Computed values

Formula	Symmetry	Case	Theory	Result
MoTcP	Pnma	(210) surface	learned potential, on a structure that it relaxed and DFT didn't	adsorption energy of N by a learned potential, on a structure that it relaxed and DFT didn't -1.07 eV
RhPd2AuBe2	P4/mmm	(001) surface	learned potential, on a structure that it relaxed and DFT didn't	adsorption energy of N by a learned potential, on a structure that it relaxed and DFT didn't 1.14 eV; adsorption energy of O by a learned potential, on a structure that it relaxed and DFT didn't 1.58 eV; adsorption energy of N less that of O by a learned potential, on a structure that it relaxed and DFT didn't -0.44 eV
Zr2Rh2Pb	P4/mbm	(110) surface	learned potential, on a structure that it relaxed and DFT didn't	adsorption energy of N by a learned potential, on a structure that it relaxed and DFT didn't -1.41 eV
Rh5AuBe4	P4/mmm	(001) surface	learned potential, on a structure that it relaxed and DFT didn't	adsorption energy of N by a learned potential, on a structure that it relaxed and DFT didn't -0.88 eV; adsorption energy of O by a learned potential, on a structure that it relaxed and DFT didn't 0.09 eV; adsorption energy of N less that of O by a learned potential, on a structure that it relaxed and DFT didn't -0.96 eV
ScCoNi	Imma	(101) surface	learned potential, on a structure that it relaxed and DFT didn't	adsorption energy of N by a learned potential, on a structure that it relaxed and DFT didn't -1.33 eV
CeNi4Cu	P-6m2	(10-10) surface	learned potential, on a structure that it relaxed and DFT didn't	adsorption energy of N by a learned potential, on a structure that it relaxed and DFT didn't -1.13 eV
LaCuPb	P63mc	(10-12) surface	learned potential, on a structure that it relaxed and DFT didn't	adsorption energy of N by a learned potential, on a structure that it relaxed and DFT didn't -1.31 eV
SmOsIrP2	P4/nmm	(001) surface	learned potential, on a structure that it relaxed and DFT didn't	adsorption energy of N by a learned potential, on a structure that it relaxed and DFT didn't -0.33 eV; adsorption energy of O by a learned potential, on a structure that it relaxed and DFT didn't -1.38 eV; adsorption energy of N less that of O by a learned potential, on a structure that it relaxed and DFT didn't 1.05 eV
Ru2Os2B3	R3m	(0001) surface	learned potential, on a structure that it relaxed and DFT didn't	adsorption energy of N by a learned potential, on a structure that it relaxed and DFT didn't -0.59 eV; adsorption energy of O by a learned potential, on a structure that it relaxed and DFT didn't 0.13 eV; adsorption energy of N less that of O by a learned potential, on a structure that it relaxed and DFT didn't -0.73 eV
Sc3NiC4	Immm	(112) surface	learned potential, on a structure that it relaxed and DFT didn't	adsorption energy of N by a learned potential, on a structure that it relaxed and DFT didn't -0.59 eV
ZrTcSi	P-62m	(11-21) surface	learned potential, on a structure that it relaxed and DFT didn't	adsorption energy of N by a learned potential, on a structure that it relaxed and DFT didn't -1.76 eV